CaPd6In in P-6m2
functional: DFT-r2SCAN
NN Pd–Pd separation: 2.78 angstrom
NN Pd–In separation: 2.84 angstrom
NN Ca–Pd separation: 2.87 angstrom

C20H14N4O4 in P-1
functional: r2SCAN+rVV10
elastic tensor component C24: 10.5 GPa
elastic tensor component C25: 0.1 GPa
elastic tensor component C26: -7.3 GPa
elastic tensor component C34: 5.8 GPa
elastic tensor component C35: -0.1 GPa
elastic tensor component C36: -2.7 GPa

Hf2ZrN in Pnna
functional: DFT-r2SCAN
Bader volume averaged over Hf sites: 20.3 Å^3
Bader volume averaged over Zr sites: 18.4 Å^3
Bader volume averaged over N sites: 11.8 Å^3

InMnSe3Zr in #63
functional: DFT-r2SCAN
formation energy from the elements: -1.02 eV/atom